calcium hexafluorotitanate (CaTiF6) (Fm-3m), under biaxial strain of -1% in the (001) plane / PET-MAD-S 1.6 (machine-learned potential) / strain-induced change in total energy 2.068 meV atom⁻¹ / mean in-plane normal stress in the tension-positive convention -1.941 GPa